DFT results

r²SCAN run on TaNiAu (C2/m) finished: volume = 15 Å³/atom
r²SCAN run on KLuCr2O8 (P-3m1) finished: energy above hull = 0.0 meV/atom, cohesive energy = 5.29 eV/atom, density = 3.63 g/cm³
r²SCAN run on Sc4Ir3Ag (P4/mmm) finished: reflectance (450 nm) = 34 %, reflectance (550 nm) = 50 %, reflectance (633 nm) = 61 %, reflectance (650 nm) = 62 %
r²SCAN run on ScRhAuZn (F-43m) finished: mean Bader charge (Sc) = 1.64 e, mean Bader charge (Rh) = -0.90 e, mean Bader charge (Au) = -1.10 e, mean Bader charge (Zn) = 0.36 e